First-principles data

[DFT (PBEsol)] Cs3NaAu2Sb2 (Pm): density ρ = 5.923 g/cm^3, avg. NN distance r_NN = 3.120 angstrom, a-axis length = 6.659 angstrom, b-axis lattice constant = 6.591 angstrom, unit-cell edge length c = 7.074 angstrom, lattice angle β of the conventional cell = 107.0 deg